Compound  System  Theory  Si-H distance (bond to the leaving group) [Å]  Magnitude of the imaginary frequency [cm-1]
second transition state in the aqueous cleavage of the Si-H bond of SiH(GeH3)2-H (a cluster model of SiGe) by NH2O⁻  3 further explicit waters, etchant at 1 mol/L, associative path; at this point: Si-H breaks and 2 H transfers  B3LYP-D4/C-PCM  2.124  651